DFT-PBEsol run on Sr3VO4 (P2/c) finished: magnetic moment = 0.0 μ_B/atom
rVV10 run on Sc2Si4O11 (P-1), in the Al2Si4O11 lattice finished: frequency of the lowest Γ-point optical mode (negative values denote imaginary frequencies) = -177.5 1/cm
DFT (r2SCAN) run on V2WC2 (R3m) finished: calculated density = 9.763 g/cc, ⟨d_NN⟩ = 2.059 Å, lattice constant a = 2.946 Å, length of lattice vector c = 21.03 Å, d_avg (V site to first-shell neighbours) = 2.066 Å
TASK run on Bi2SbAsSe2Te4 (Pm) finished: electron effective mass m* = 0.20 m_e
PET-OMAD-S (machine-learned potential) run on CaLa3Pd2Zn4 (C2) finished: formation energy = -0.5 eV per atom
hybrid DFT (HSE06) run on MgSc2Ir (Fm-3m) finished: calculated VBM–CBM gap = 0.0 eV
DFT (r2SCAN) run on K2BiF6 (P-3m1) finished: V/N = 16 Å3/atom
HLE16 run on BaPb2O3 (Imma) finished: m_h* (harmonic average over directions) = 0.995 m_e
DFT (r2SCAN) run on CdIr3 (Imm2) finished: V/N = 15 Å3/atom
DFT (r2SCAN) run on Ga2Si2O7 (C2/m) finished: calculated VBM–CBM gap = 4.6 eV
PET-OMAD-S (machine-learned potential) run on MgZnO2 (P4/nmm), +1.5% [100] uniaxial strain finished: V/N = 10 Å3/atom
hybrid DFT (HSE06) run on NaLaTi2O6 (R3) finished: elastic constant C13 = 65.06 GPa, elastic constant C33 = 228.6 GPa, elastic constant C44 = 33.62 GPa, polycrystalline Poisson's ratio ν (Hill average) = 0.319, longitudinal sound speed in the polycrystalline material = 6.630 km/s, transverse wave speed c_T in a polycrystalline solid = 3.419 km/s
DFT (r2SCAN) run on In2AlGaS4 (I-42m) finished: formation energy = -0.9 eV per atom
r2SCAN+rVV10 run on rhombohedral boron nitride, +1.5% [11-20] uniaxial strain finished: frequency of the lowest Γ-point optical mode (negative values denote imaginary frequencies) = 763.8 1/cm
hybrid DFT (HSE06) run on A15 Ta3Au, +1% [001] uniaxial strain finished: N(E) within ~0.2 eV of E_F = 1.081 states/eV per atom, strain energy per atom = 1.935 meV atom⁻¹, axial stress under uniaxial loading (tensile positive) = 3.598 GPa
DFT (LDA) run on CdZr3N (Pmmm) finished: N(E) within ~0.2 eV of E_F = 0.666 states/eV per atom